| formula | system | method | remark | IAO partial charge on Al in the ground state [e] |
|---|---|---|---|---|
| amorphous SiO2 capped with amorphous Al2O3 | Al atom (bonded to 5 O at 1.81 to 2.01 Å; 4.0 Å from the defect's centre; at the interface) at an O vacancy with added 2 H (charge +4; 1.4 Å into the amorphous Al2O3 from the interface) in a stack | HSE06 | one small model of the interface; includes a wider rearrangement of the stack; an unsure alignment; the passivant doesn't stay bonded at the defect | 1.36 |
| amorphous InGa3Zn2O8 capped with amorphous Al2O3 | Al atom (bonded to 4 O at 1.76 to 2.02 Å and 1 S at 2.26 Å; bonded to the added S; 0.1 Å into the amorphous InGa3Zn2O8 from the interface) at an O vacancy with added S (charge 0; 0.6 Å into the amorphous Al2O3 from the interface) in a stack | HSE06 | one small model of the interface; includes a wider rearrangement of the stack | 1.14 |